1. amorphous InGaZnO₄ generated with a cooling rate of 270 K/ps, O atom (bonded to 2 In and 1 Ga; 3.77 Å from the defect) at interstitial H (charge +1; as a hydroxyl; nearest metals Ga at 2.4 Å, In at 2.6 Å, In at 2.8 Å, Zn at 2.9 Å and Ga at 3.1 Å): r²SCAN (remark: such values missed their lab check; a learned potential made the glass) ¹⁷O quadrupole coupling C_Q (eQV_zz/h) 4.40 MHz, quadrupole asymmetry parameter η 0.44